L12 TiAl3 [Pm-3m], Ta substituting for Ti, 1 in 8 | r2SCAN | lattice constant a 3.958 Å | mean distance from the doped site to its 12 nearest neighbours 2.810 Å | change in volume per atom 0.145 %
orthorhombic Mg$_2$O$_3$Zn [Cmmm, no. 65], magnesium-site cadmium (Cd$_{\mathrm{Mg}}$) (site 1 of 3), 1 in every 16 substituted | r2SCAN | lattice constant a 4.256 Å | lattice constant b 12.76 Å | lattice constant c 4.251 Å | mean distance from the doped site to its 6 nearest neighbours 2.248 Å | change in volume per atom 1.802 %